Computed values

Task: estimate the HSE06 on r²SCAN+rVV10 geometries result for a polar o-phase (Pca21) ZrO2 (101) film with 4 layers of metal ions and vacuum on both sides (polar axis ∥ c, adsorbate-free) (remark: not checked against measurements; it may have no barrier to the lower form; only metastable).
Answer: vacuum level difference between the polar faces (positive minus negative) -1.05 eV

Task: estimate the r²SCAN on r²SCAN+rVV10 geometries result for a (0001) slab in vacuum with 6 cation layers cleaved from bulk wurtzite GaN (space group P6_3mc) (1 each of Cl⁻ and H⁺ adsorbed on the positive and negative surfaces, respectively, per 2×2 cell of 35 Å²) (remark: not checked against measurements; unsure, as the film's gap is nearly or fully closed in r2SCAN+rVV10; without spin, though a triplet is lower in r2SCAN+rVV10; it may have no barrier to the lower form; sensitive to the arrangement of H; only metastable).
Answer: vacuum level difference between the polar faces (positive minus negative) -0.91 eV

Q: What does PBEsol on r²SCAN+rVV10 geometries give for a polar o-phase (Pca21) Hf0.5Zr0.5O2 (111) film with 8 layers of metal ions and vacuum on both sides (polarization along c, alternating Hf and Zr planes, 4 O per 45 Å² cell on each surface replaced by 2 F each) (remark: not checked against measurements)?
A: The vacuum level difference between the polar faces (positive minus negative) is -1.74 eV.

Task: estimate the PBEsol on r²SCAN+rVV10 geometries result for a polar o-phase (Pca21) HfO2 (001) film with 6 layers of metal ions and vacuum on both sides (polar axis ∥ c, 1×2 cell (52 Å²), F⁻ added on the (+) face and O→F substitution on the (−) face, 3 each per cell) (remark: not checked against measurements; it may have no barrier to the lower form; only metastable).
Answer: vacuum level difference between the polar faces (positive minus negative) -0.15 eV

Q: What does PBEsol on r²SCAN+rVV10 geometries give for a (0001) slab in vacuum with 6 cation layers cleaved from bulk wurtzite ZnO (space group P6_3mc) (4 each of Cl⁻ and H⁺ adsorbed on the positive and negative surfaces, respectively, per 2×2 cell of 36 Å²) (remark: not checked against measurements; some molecules are loosely bound and turn easily; sensitive to the arrangement of H)?
A: The vacuum level difference between the polar faces (positive minus negative) is 3.04 eV.